## Sr6S5 (space group C2/m)
r²SCAN+rVV10 results
average Bader charge of Sr: 1.44 e
average Bader charge of S: -1.55 e

## CrPt9Sb2 (space group P4/mmm)
r²SCAN results
abs(CQ) for Sb: 18.2 MHz
highest Sb NQR frequency: 5.46 MHz

## Zr2Co2Ga (space group Immm)
r²SCAN results
EFG Vzz (Zr): 2.53 ×10²¹ V/m²
(Vxx − Vyy)/Vzz at the Zr site: 0.35
abs(CQ) for Zr: 10.8 MHz
highest Zr NQR frequency: 3.15 MHz
EFG Vzz (Co): 2.16 ×10²¹ V/m²
(Vxx − Vyy)/Vzz at the Co site: 0.29

## C9H8Br2O (space group P2_1/c)
r²SCAN+rVV10 results
electron band mass: 5.50 mₑ

## C15H10Cl2O (space group P-1)
r²SCAN+rVV10 results
E_hull: 218 meV/atom
cohesive energy of the solid: 5.23 eV atom⁻¹
mass density: 1.56 g/cc

## Y4RuIn3 (space group P4/mmm)
r²SCAN results
average Bader charge of Y: 1.45 e
average Bader charge of Ru: -1.92 e
average Bader charge of In: -1.29 e

## BaSrAg2S2F2 (space group P4mm)
r²SCAN results
F 2p PDOS per atom integrated over occupied states: 5.7
mean energy of the filled fluorine 2p states measured from the valence band edge: -4.82 eV

## CuZn2WO6 (space group P2_1/c)
HSE06 results
calculated Eg: 3.37 eV

## V4SnC2As (space group P-6m2)
r²SCAN results
ΔEf: -0.51 eV atom⁻¹

## CeRu3B2 (space group P6/mmm)
r²SCAN results
real part of the dielectric constant at a wavelength of 633 nm: 5.4
imaginary part of the dielectric function at 633 nm: 25

## BaGaSnH (space group P3m1)
r²SCAN results
⟨V_Bader⟩(Ba): 28.2 Å³
⟨V_Bader⟩(Ga): 21.6 Å³
⟨V_Bader⟩(Sn): 37.8 Å³
⟨V_Bader⟩(H): 9.5 Å³

## MnSbSe2Br (space group Pnma)
r²SCAN+rVV10 results
∂Eg/∂p: 9.4 meV/GPa
calculated volume deformation potential of the band gap aV: -0.34 eV
calculated derivative of the smallest direct gap with respect to ln V: 0.37 eV
d ln μ/d ln V of the magnetic moment μ: 0.11
B: 36.5 GPa

## ThRuGa2 (space group P2_1/m)
r²SCAN results
mean imaginary part of the interband dielectric function from 800 to 2500 nm: 29

## Cu2AgAu (space group P4/mmm)
r²SCAN results
dip position in the reflection spectrum: 420 nm
reflectivity at the dip wavelength: 44 %

## Rb3VTe2S2 (space group Fmm2)
r²SCAN+rVV10 shifted to the HSE06 gap results
long-wavelength refractive index: 2.26
optical dielectric constant: 5.13
refractive index at a wavelength of 589 nm: 2.76
birefringence in the long-wavelength limit: 0.190
Δn(589 nm): 0.496
direct absorption edge (α = 1 μm⁻¹): 1.77 eV

## Np2Ni2In (space group P4/mbm)
r²SCAN results
⟨V_Bader⟩(Np): 21.4 Å³
⟨V_Bader⟩(Ni): 16.6 Å³
⟨V_Bader⟩(In): 23.6 Å³

## CsLi2CeBr6 (space group R-3)
r²SCAN+U results
depth of the other spin channel's band edge below the valence band maximum: 1.47 eV
CBM offset between the two spin channels: 0.84 eV

## CaAuInGa (space group C2/m)
r²SCAN results
density of states at the Fermi level: 0.28 per eV per atom

## BiCr2TiO8 (space group Cmmm)
r²SCAN+U results
real part of the dielectric constant at a wavelength of 633 nm: 7.2
imaginary part of the dielectric function at 633 nm: 2.8

## SrPd2Bi3 (space group C2/m)
r²SCAN+rVV10 results
imaginary part of the dielectric constant due to interband transitions at 3 eV: 10
imaginary part of the dielectric constant due to interband transitions at 5 eV: 6.9

## PbVF5 (space group I4/m)
r²SCAN+U shifted to the HSE06 gap results
direct absorption edge (α = 1 μm⁻¹): 3.62 eV
calculated absorption onset energy minus bandgap: 0.75 eV
direct absorption edge (α = 10 μm⁻¹): 3.66 eV
direct absorption coefficient at 589 nm: 0.00 per μm
ideal PCE at 0.5 μm absorber thickness (direct transitions only): 0.7 %

## ScZr3Zn4 (space group P4/mmm)
r²SCAN results
EFG Vzz (Sc): -1.13 ×10²¹ V/m²
(Vxx − Vyy)/Vzz at the Sc site: 0.00
abs(CQ) for Sc: 6.00 MHz
highest Sc NQR frequency: 1.28 MHz

## Pd2CuZn6 (space group P6/mmm)
r²SCAN results
L*: 81
CIELAB red-green coordinate a*: 4
CIE b*: 10
C* (CIELAB color): 11

## KIrP (space group P4/nmm)
r²SCAN+rVV10 results
nearest-neighbour Ir–P distance: 2.35 angstrom
nearest-neighbour K–P distance: 3.30 angstrom